InNbO3 (space group P2_1/c) | r2SCAN+rVV10 | heat of formation: -2.4 eV/atom
Sm3NiAlO7 (space group P6_3) | r²SCAN | K0: 130 GPa
ZrCuSi (space group Pnma) | r²SCAN | magnetic moment per atom: 0.0 μB/atom
Ba4Ti4Ge5O22 (space group C2/m) | HSE | mean atomic volume: 13 Å³/atom
NaZnAl13Te20 (space group P1) | r²SCAN | K0: 20 GPa
Nb2WMo2O14 (space group C2/m) | r2SCAN+rVV10 | heat of formation: -2.4 eV/atom
MnCo2 (space group I4/mmm), (103) surface | r²SCAN | surface energy per unit area: 2.4 J/m^2
SrSmInSeS3 (space group Pnma) | derived from HSE06, and from the study of doping limits (r2SCAN+rVV10, against HSE06's band edges) | energy span from the hole-doping limit to the electron-doping limit: 0.55 eV